Calculated properties

In2Ga2NAs3 (R3m) by GGA-PBE => average DOS within approximately ±0.2 eV of the Fermi level 0.098 states/eV per atom
C1 Ti1 W1 (P3m1), -1% biaxial strain in the (10-10) plane by r²SCAN => average DOS within approximately ±0.2 eV of the Fermi level 0.250 states/eV per atom, Fermi-surface average of vF 2.364 10⁵ m/s, energy relative to the unstrained structure 4.135 meV/atom, average of the two in-plane principal stresses (tension taken as positive) -5.095 GPa
Al2 C3 Nb5 (R-3m) by GGA-PBE (remark: doubtful) => average DOS within approximately ±0.2 eV of the Fermi level 0.330 states/eV per atom
ZnAl (Cm), -0.5% biaxial strain in the (001) plane by GGA-PBEsol => average DOS within approximately ±0.2 eV of the Fermi level 0.317 states/eV per atom
In1 Na1 (Pmmn), on the lattice of NaCd by GGA-PBEsol => average DOS within approximately ±0.2 eV of the Fermi level 0.346 states/eV per atom
Ga1 In3 P4 (I-42m), on the lattice of In3GaSe4 by GGA-PBEsol => average DOS within approximately ±0.2 eV of the Fermi level 0.844 states/eV per atom
Fe5 Ni2 Pt3 (P4/mmm), at 5 GPa by GGA-PBE => average DOS within approximately ±0.2 eV of the Fermi level 0.666 states/eV per atom, spin polarization around the Fermi energy -41.57 %, largest atomic spin magnetic moment 2.724 μB
S2 Se2 Sn1 V1 (P3m1), -3% uniaxial strain along [1-100] by DFT-LDA => average DOS within approximately ±0.2 eV of the Fermi level 0.365 states/eV per atom, spin polarization around the Fermi energy 67.68 %, largest atomic spin magnetic moment 1.222 μB
Al3 Ni1 Pt1 (P3m1), at 4 GPa by TPSS => average DOS within approximately ±0.2 eV of the Fermi level 0.211 states/eV per atom
Mo1 N2 Nb1 (P-3m1) by WC => average DOS within approximately ±0.2 eV of the Fermi level 0.393 states/eV per atom, Fermi-surface average of vF 6.073 10⁵ m/s
Se1 Te1 Y2 (R-3m) by optB88-vdW => average DOS within approximately ±0.2 eV of the Fermi level 0.434 states/eV per atom
B2 N1 Sb1 (R3m) by AM05 => average DOS within approximately ±0.2 eV of the Fermi level 0.208 states/eV per atom, Fermi-surface average of vF 4.863 10⁵ m/s